According to HSE06 ΔSCF on r2SCAN geometries, an O atom (neighbours Zn at 1.86 Å (which has 4 O), Zn at 1.90 Å (4 O), In at 2.09 Å (6 O); 2.34 Å from the defect) at interstitial H (charge -1; as H on metal; nearest metals In at 1.9 Å, In at 2.0 Å, Zn at 2.5 Å, Zn at 2.8 Å and In at 3.0 Å) in amorphous In-Zn oxide (In:Zn = 2:1) (remark: not checked against measurements; a learned potential made the glass; usually not the lowest form at this charge; without the cell's charged background, about 0.2 eV higher per unit of positive charge) has an O 1s core-level binding energy shift relative to the O average in the defect-free film of -0.67 eV. According to LAK ΔSCF on r2SCAN geometries, an O atom (of a hydroxyl; neighbours Ga at 1.88 Å (which has 4 O), Ga at 1.93 Å (5 O); H at 0.979 Å; 0.98 Å from the defect) at an O vacancy holding two H (charge +2; as one H on metal and a hydroxyl; the missing O was bonded to 3 Ga; nearest metals Ga at 1.9 Å, Ga at 2.3 Å, Ga at 2.5 Å, Ga at 2.7 Å and Ga at 2.9 Å) in amorphous Ga2O3 (remark: a learned potential made the glass; without the cell's charged background, about 0.2 eV higher per unit of positive charge) has an O 1s core-level binding energy shift relative to the O average in the defect-free film of 1.99 eV. At the r2SCAN ΔSCF level, an O atom (neighbours Ga at 1.84 Å (which has 4 O), Ga at 1.87 Å (4 O), Zn at 2.06 Å (2 O); 3.32 Å from the defect) at an O vacancy (charge 0; the missing O was bonded to 2 Ga and 2 Zn; nearest metals Zn at 1.6 Å, Zn at 1.6 Å, Ga at 1.9 Å, Ga at 2.5 Å and Ga at 3.5 Å) in amorphous Ga-Zn oxide (Ga:Zn = 2:1) (remark: not checked against measurements; a learned potential made the glass) shows an O 1s core-level binding energy shift relative to the O average in the defect-free film of 0.29 eV. According to HSE06 ΔSCF on r2SCAN geometries, a random atom in amorphous Ga-Zn oxide (Ga:Zn = 5:1) (defect-free) (remark: not checked against measurements; a learned potential made the glass) has an avg. ΔBE(O 1s) (64 sites, vs. mean O BE of the defect-free film) of -0.04 eV, an O 1s chemical shift with respect to the average O 1s binding energy in the defect-free film, lowest of 64 sites of -1.15 eV, a highest of 64 site-resolved oxygen 1s binding-energy shifts, with the oxygen mean in the defect-free film taken as zero of 0.88 eV, a 1σ scatter in ΔEB(O 1s) over 64 sites of 0.43 eV, a ΔBE(O 1s) vs. the defect-free film's O mean, avg. of the 27 sites bonded to 2 Ga + 1 Zn of -0.18 eV and a mean O 1s core-level binding-energy shift over the 26 sites bonded to 3 Ga (relative to the O mean in the defect-free film) of 0.13 eV. At the HSE06 ΔSCF on r2SCAN geometries level, an O atom (neighbours Zn at 1.94 Å (which has 4 O), Zn at 1.95 Å (4 O), In at 2.11 Å (5 O); 3.9 Å from the defect) at an O vacancy (charge 0; the missing O was bonded to 1 In and 3 Zn; nearest metals Zn at 1.6 Å, Zn at 2.1 Å, Zn at 2.3 Å, In at 2.6 Å and Zn at 3.3 Å) in amorphous ternary oxide containing indium and zinc in a mole ratio of 1 to 5 (remark: not checked against measurements; a learned potential made the glass) shows an O 1s core-level binding energy shift relative to the O average in the defect-free film of -0.66 eV. According to PBEsol ΔSCF on r2SCAN geometries, the (Ga_Si + Liᵢ) complex in low quartz (SiO₂) (charge 0, atom: O with 1 Si at 1.60 Å, 1 Ga at 1.86 Å and 1 Li at 1.91 Å, 1.9 Å from the defect) (remark: such values missed their lab check) has a change in oxygen 1s binding energy from its perfect-crystal value of -0.80 eV. At the LAK ΔSCF on r2SCAN geometries level, an O atom (neighbours Ga at 1.80 Å (which has 4 O), In at 2.02 Å (6 O), In at 2.22 Å (7 O)) in amorphous ternary oxide containing indium and gallium in a mole ratio of 1 to 2 (defect-free, quenched sample 7) (remark: not checked against measurements; a learned potential made the glass) shows an O 1s core-level binding energy shift relative to the O average in the defect-free film of -0.73 eV. At the r2SCAN ΔSCF on r2SCAN+rVV10 geometries level, a surface O atom (bonded to H and 2 La, and to Ta of the adsorbate; donating an H bond to O; level with the adsorbate-free surface's top heavy atom) beside the adsorbed product of the step O-H* + Ta(NtBu)(NEt2)3 → O-Ta(NtBu)(NEt2)2* + HNEt2 on hydroxylated hexagonal La2O3(0001), with 10.0 OH per nm² (coverage 0.83 per nm²) (remark: its lab check passed, but had no case like this; one of several forms of this termination; the surface is metastable, as it has a lower form; the substrate's O line converged slowly; the product may have lower forms; a little less sure, as it converged slowly) shows an O 1s relative binding energy (substrate line set to zero) of 2.45 eV and a final-state relaxation term in BE(O 1s) − BE(substrate O 1s) of 1.11 eV. According to LAK ΔSCF on r2SCAN geometries, an O atom (neighbours Zn at 1.89 Å (which has 4 O), In at 2.01 Å (5 O), In at 2.12 Å (6 O)) in amorphous In-Ga-Zn oxide (In:Ga:Zn = 1:4:1) (defect-free, quenched sample 5) (remark: not checked against measurements; a learned potential made the glass) has an O 1s core-level binding energy shift relative to the O average in the defect-free film of -0.53 eV. According to r2SCAN ΔSCF on HSE06 geometries, an O atom (bonded to 1 P at 1.64 Å and 1 Si at 1.64 Å with an angle of 152°; bonded to the added P; 0.7 Å into the Si from the interface) at a Si dangling bond (backed by two Si and one O) with P in place of the Si (charge 0; 1.1 Å into the Si from the interface) in a stack of SiO₂-covered Si(001) (remark: atoms' shifts narrowly missed their lab check; one small model of the interface; includes this model's interface dipole) has an O 1s BE shift (reference: mean peak position inside the amorphous SiO₂, defect absent) of -1.26 eV. At the HSE06 ΔSCF on r2SCAN+rVV10 geometries level, an O atom (in C5HCuF6O2; bonded to C and Cu; one of 2 alike) of the adsorbed product of the step Si-H* + Cu(hfac)2 → Si-Cu(hfac)* + Hhfac on (2×1)-reconstructed Si(100) surface with each dimer atom capped by one H (coverage 0.85 per nm²) (remark: not checked against measurements; the product may have lower forms; less sure, as electrons probably drifted into a level that the hole pulls down) shows an EB(O 1s) − EB(O 1s of O bonded to 2 H in gas-phase H₂O) of -3.73 eV. At the RPBE ΔSCF on r2SCAN+rVV10 geometries level, an O atom (in C4H9O; bonded to C, and to 2 Mo of the surface) of reacted Hf(OtBu)4 (split into C12H27HfO3 (on O) and C4H9O (on Mo)) on (110) surface of molybdenum with a 2×1 superstructure of oxygen in threefold hollows at half-monolayer coverage (coverage 0.55 per nm²) (remark: not checked against measurements; other products may be lower) shows a core-level O 1s binding-energy shift (relative to O bonded to C and Hf in gaseous Hf(OtBu)4, after adding the adsorbate-free surface's work function) of -0.37 eV. According to PBEsol ΔSCF on HSE06 geometries, an O atom (bonded to 1 Ga at 1.84 Å, 2 Zn at 1.95 to 2.05 Å and 1 In at 2.21 Å; 3.0 Å from the defect's centre; 4.1 Å into the amorphous InGaZn4O7 from the interface) at C on O's site with added H (charge 0; spin moment 1 μB; 1.4 Å into the amorphous InGaZn4O7 from the interface) in a stack of amorphous InGaZn₄O₇ capped with amorphous Al₂O₃ (remark: atoms' shifts narrowly missed their lab check; one small model of the interface; the mean of any spin-split line; includes a wider rearrangement of the stack; atoms move off their sites) has an O 1s binding energy shift with respect to the same atom without the defect of 0.63 eV. According to HSE06 ΔSCF, an O atom (bonded to 2 Ga at 1.83 to 1.85 Å and 1 Zn at 2.11 Å; 2.6 Å from the defect's centre; 3.2 Å into the amorphous InGaZnO4 from the interface) at an O vacancy with 2 N in place of 2 O beside it (charge +6; 4.0 Å into the amorphous InGaZnO4 from the interface) in a stack of amorphous InGaZnO₄ with an amorphous SiO₂ overlayer (model #2) (remark: atoms' shifts narrowly missed their lab check; one small model of the interface; includes a wider rearrangement of the stack; an unsure alignment; atoms move off their sites; the defect has rebonded away from its first site) has an O 1s binding energy shift with respect to the same atom without the defect of 2.01 eV. According to r2SCAN ΔSCF on HSE06 geometries, an O atom (bonded to 2 Si at 1.65 to 1.66 Å with an angle of 140°; 2.6 Å from the defect's centre; 2.9 Å into the amorphous SiO2 from the Si/SiO2 interface at the channel's upper face) at an O vacancy (charge 0; 2.2 Å into the amorphous SiO2 from the Si/SiO2 interface at the channel's upper face) in a stack of film of ZrO₂ on SiO₂-covered Si(001) (remark: atoms' shifts narrowly missed their lab check; one small model of the interface) has an O 1s core-electron binding energy (CEBE) minus its mean inside the amorphous SiO₂ on the channel's top face without the defect of -0.37 eV. According to r2SCAN ΔSCF, an O atom (bonded to 2 Hf at 2.08 Å and 2 Mo at 2.27 to 2.41 Å; 2.4 Å from the defect's centre; 1.9 Å into the monoclinic HfO2(010) from the electrode's outer plane) at an O vacancy (4.3 Å into the monoclinic HfO2(010) from the electrode's outer plane) in a stack of monoclinic HfO2(010) between Mo(110) electrodes with 5.6 more O per nm² (remark: atoms' shifts narrowly missed their lab check; one small model of the interface; a lower structure may be missing; the shift's zero is unsure by a few tenths of an eV) has an O 1s core-level binding-energy shift ΔEB from the mean peak position 3 to 5.5 Å from the metal in monoclinic HfO₂(010) with the defect absent of -0.25 eV. At the r2SCAN ΔSCF level, an O atom (neighbours Ga at 1.81 Å (which has 4 O), Zn at 1.91 Å (4 O), Zn at 1.96 Å (4 O); 2.28 Å from the defect) at an O vacancy (charge +2; the missing O was bonded to 2 Ga and 1 Zn; nearest metals Ga at 2.0 Å, Ga at 2.1 Å, Zn at 2.1 Å, Ga at 2.2 Å and Ga at 3.2 Å) in amorphous ternary oxide containing gallium and zinc in a mole ratio of 1 to 1 (remark: not checked against measurements; a learned potential made the glass; includes a lasting rearrangement of the glass; without the cell's charged background, about 0.2 eV higher per unit of positive charge) shows an O 1s core-level binding energy shift relative to the O average in the defect-free film of -0.33 eV. According to HSE06 ΔSCF on r2SCAN geometries, an O atom (neighbours Ga at 1.86 Å (which has 4 O), Ga at 1.87 Å (4 O), In at 2.17 Å (6 O)) in amorphous ternary oxide containing indium and gallium in a mole ratio of 1 to 5 (defect-free, quenched sample 8) (remark: not checked against measurements; a learned potential made the glass) has an O 1s core-level binding energy shift relative to the O average in the defect-free film of -0.36 eV. According to LAK ΔSCF on r2SCAN geometries, an O atom (neighbours Ga at 1.87 Å (which has 5 O), Zn at 1.95 Å (4 O), In at 2.03 Å (5 O); 2.87 Å from the defect) at interstitial H (charge -1; as H on metal; nearest metals Zn at 1.5 Å, Zn at 1.8 Å, Zn at 1.9 Å, Zn at 2.9 Å and Zn at 3.4 Å) in amorphous In-Ga-Zn-O (In:Ga:Zn = 2:1:3) (remark: not checked against measurements; a learned potential made the glass; usually not the lowest form at this charge; includes a lasting rearrangement of the glass; without the cell's charged background, about 0.2 eV higher per unit of positive charge) has an O 1s core-level binding energy shift relative to the O average in the defect-free film of -0.47 eV. According to HSE06 ΔSCF, an O atom (bonded to 3 Al at 1.77 to 1.82 Å; 1.4 Å into the amorphous Al2O3 from the interface) in a stack of amorphous InGaZnO₄ capped with amorphous Al₂O₃ (remark: atoms' shifts narrowly missed their lab check; one small model of the interface) has an O 1s binding energy shift relative to the average inside the amorphous Al₂O₃ of 0.78 eV. According to LAK ΔSCF on r2SCAN geometries, an O atom (neighbours In at 2.07 Å (which has 5 O), In at 2.08 Å (5 O), In at 2.17 Å (6 O); 2.62 Å from the defect) at an O vacancy (charge 0; the missing O was bonded to 3 In and 1 Zn; nearest metals In at 2.1 Å, In at 2.1 Å, Zn at 2.6 Å, In at 2.9 Å and Zn at 3.7 Å) in amorphous In-Ga-Zn oxide (In:Ga:Zn = 10:1:1) (remark: not checked against measurements; a learned potential made the glass) has an O 1s core-level binding energy shift relative to the O average in the defect-free film of -0.11 eV. According to LAK ΔSCF on r2SCAN geometries, an O atom (bonded to 1 Si at 1.67 Å and 2 Hf at 2.13 to 2.24 Å; bonded to the added Si; 4.4 Å into the monoclinic HfO2(001) from the electrode's outer plane) at Si on Hf's site (2.9 Å into the monoclinic HfO2(001) from the electrode's outer plane) in a stack of Ti₃AlC–monoclinic HfO₂–Ti₃AlC junction with all three layers (001)-oriented (remark: atoms' shifts narrowly missed their lab check; one small model of the interface; the stack's own moments are left out; the shift's zero is unsure by a few tenths of an eV) has an O 1s core-level binding-energy shift ΔEB from the mean peak position 3 to 5.5 Å from the metal in monoclinic HfO₂(001) with the defect absent of 0.97 eV. At the PBEsol ΔSCF on HSE06 geometries level, an O atom (bonded to 4 Hf at 2.18 to 2.23 Å; 3.1 Å from the defect's centre; 2.6 Å into the monoclinic HfO2 from the interface) at an O vacancy (charge 0; 0.8 Å into the monoclinic HfO2 from the interface) in a stack of monoclinic HfO2(001) on amorphous SiO2 (remark: atoms' shifts narrowly missed their lab check; one small model of the interface) shows an O 1s binding energy shift with respect to the same atom without the defect of 0.03 eV, an initial-state part of the defect-induced O 1s BE shift (same atom, with vs. without the defect) of 0.05 eV and a core-hole screening contribution to the O 1s shift with respect to the same atom in the absence of the defect of -0.02 eV. At the r2SCAN ΔSCF level, the (Nb_Hf + Va_O) complex in monoclinic HfO₂ in P2₁/c (charge +1, on the O site with 4 Hf at 2.14 to 2.25 Å, atom: O with 1 Nb at 1.93 Å and 2 Hf at 2.13 to 2.19 Å, 1.9 Å from the defect) (remark: such values missed their lab check) shows an O 1s XPS chemical shift vs. the equivalent site in the defect-free crystal of 0.57 eV, an O 1s core-level binding energy shift relative to the average over O sites in the perfect crystal of 0.33 eV, an initial-state component of the oxygen 1s XPS chemical shift, referenced to the same crystallographic site in the defect-free host of 0.86 eV and a ΔEB(O 1s) due to final-state effects (vs. the same site in the pristine host) of -0.29 eV.